{"formula": "Si vacancy near the SiO₂ interface on both polar faces of 4H-SiC (model 4)", "case": "6.4 Å into the 4H-SiC from interface 2, the C face, (000-1), of 4H-SiC against SiO2, at a site bonded to 4 C", "xc": "r2SCAN", "remark": "one site in one model; shallow levels aren't counted; the defect moves or rebonds away from this site", "stable charge with the Fermi level at the VBM of 4H-SiC [e]": 2, "stable charge with the Fermi level at the CBM of 4H-SiC [e]": -3}